(2×2)-O/Ru(0001) (0.25 ML, hcp hollow), C atom (in CH3In; bonded to 3 H and In) of reacted InMe3 (split into CH3In (on Ru) and 2 × CH3 (on Ru)), adsorption density 0.99 nm⁻² by r²SCAN+rVV10 (remark: other products may be lower) → r(C-H) 1.09 Å, r(C-In) 2.13 Å, perpendicular height above the outermost heavy atom of the adsorbate-free substrate 3.2 Å
bare TiN(100), tricarbonyl(trimethylenemethane)ruthenium adsorbed on a full inhibitor layer of ethanethiol (bound by EtSH → C2H5S* + ½ H2; 5.0 per nm²), less one molecule per cell,, 1.78 nm² cell by r²SCAN+rVV10 (remark: not checked against measurements) → adsorption energy of the intact molecule, negative when bound -1.06 eV
amorphous InGaZnO4, In atom (neighbours O at 2.05, 2.11, 2.15, 2.15 and 2.26 Å; nearest metal Zn at 3.02 Å; 3.24 Å from the defect) at interstitial H (charge 0; as H on metal; nearest metals Zn at 1.7 Å, Zn at 1.8 Å, In at 2.4 Å, Zn at 2.5 Å and In at 3.2 Å) by LAK on r²SCAN geometries (remark: a learned potential made the glass; this form is never the stable one in HSE06) → local s spin magnetization inside the PAW sphere -0.002 electrons, n_p↑ − n_p↓ within the atomic PAW sphere -0.002 electrons, spin-up minus spin-down d occupation in the atom's PAW sphere 0.000 electrons
α-cristobalite SiO2(101) with 4.9 single silanols per nm², reaction O-Hf(OEt)3* + H2O → O-Hf(OH)(OEt)2* + EtOH (co-reactant's ligand exchange; following O-H* + Hf(OEt)4 → O-Hf(OEt)3* + EtOH; the grafted Hf is bonded to one O and one OH of the surface), 1.63 nm² cell by transition-state theory on HSE06-D3(BJ)//r²SCAN+rVV10 (remark: r2SCAN+rVV10 missed its lab check on barriers; the products lie above the transition state) → log10 of the surface reaction rate constant in s⁻¹, starting from the adsorbed state, at 100 °C 9.6, log10 of the surface reaction rate constant in s⁻¹, starting from the adsorbed state, at 200 °C 10.2, log10 of the surface reaction rate constant in s⁻¹, starting from the adsorbed state, at 300 °C 10.6, log10 of the surface reaction rate constant in s⁻¹, starting from the adsorbed state, at 400 °C 10.9
amorphous Si3N4 with 4.3 NH2 and 4.3 NH per nm², etch step (*N)2(*NH)SiF + HF(g) → (*N)2SiF2 + *NH2 (HF breaking the Si-N back bond (to *NH), with a neighbouring group of the surface as the proton's relay), at the Si that starts bonded to F at 1.61, N at 1.70, N at 1.78 and N at 1.82 Å, whose 1.70 Å bond breaks, 1.16 nm² cell by r²SCAN+rVV10 (remark: one patch of a glass that a learned potential made; one site of one small amorphous model; the surface is metastable, as it has a lower form) → zero-point contribution to the adsorption energy of the reactant 0.07 eV
MgNi6Ge6 [P6/mmm, no. 191], at the r2SCAN equilibrium geometry by DFT-r2SCAN → ρλ along the a axis at constant λ 19.8 ×10⁻¹⁶ Ω m², product of bulk resistivity and electron mean free path for current along c, with constant mean free path 7.81 ×10⁻¹⁶ Ω m², resistivity-mean free path product ρλ in the constant-λ approximation (from the orientationally averaged conductivity) 13.1 ×10⁻¹⁶ Ω m²
S at the Σ3 (111)[1-10] symmetric tilt grain boundary in bcc Mo, 1.45 solute atoms per nm² by DFT-PBEsol (remark: the same calculation in r2SCAN missed its lab check) → minimum segregation energy over all sites, relative to the most stable bulk Mo site (negative if bound) -2.00 eV
neutral Li atom interacting with a neutral Ti atom in vacuum, lowest-lying state found, central collision (b = 0), energy in the centre-of-mass frame by scalar-relativistic LDA (remark: not checked against measurements) → r_min at 1000 eV 0.253 Å, r_min at 3000 eV 0.1384 Å
N vacancy with added 2 H near the interface of SiO2 on GaN(1-100), in the GaN, 0.5 Å away from interface 1 by DFT-HSE06 (remark: one site in one model; the passivant doesn't stay bonded at the defect) → net magnetic moment (spin only) in charge state +3 0.00 μ_B
interstitial oxygen in amorphous Ga2O3, at a site where it rests at charge 0 as a peroxide ion, with O bonded to Ga at 2.14 Å, Ga at 2.16 Å, and O bonded to Ga at 1.84 Å, Fermi level at the conduction band minimum, against ½O2 by DFT-HSE06 (remark: a learned potential made the glass; not checked against measurements, and a related check on crystals missed; a single hole may be bound too weakly; one site in one model) → charged-state formation energy (q = -1) -0.66 eV
sandwich of non-crystalline SiO2 between ruthenium (0001) slabs enriched in oxygen by 1.1 atoms per nm², Si atom (bonded to 3 O at 1.62 to 1.67 Å and 1 Si at 2.49 Å; 1.3 Å from the defect's centre; 2.9 Å into the amorphous SiO2 from the electrode's outer plane) at an O vacancy (3.8 Å into the amorphous SiO2 from the electrode's outer plane) in a stack by LAK ΔSCF on r²SCAN geometries (remark: atoms' shifts narrowly missed their lab check; one small model of the interface; the frozen core made Si's shifts 12% too large in test molecules) → Si 2p core-level shift (CLS) referenced to the same atom in the defect-free cell -0.51 eV
CH2NH adsorbed on Si-terminated NiSi2(111) by detailed balance with unit sticking on optB88-vdW//rev-vdW-DF2 (remark: the same calculation in rev-vdW-DF2 missed its lab check on binding energies) → log₁₀ of the desorption rate coefficient in s⁻¹ at 200 °C 2.7, log₁₀ of the desorption rate coefficient in s⁻¹ at 300 °C 5.3, log₁₀ of the desorption rate coefficient in s⁻¹ at 400 °C 7.0